Ni13Pd2Al4Si [P4/m] | DFT (r2SCAN) | magnetization M 0.19 μB/atom
Sc3Hf2B4N3 [P63/mmc], (10-14) surface | DFT (r2SCAN) | work function 3.46 eV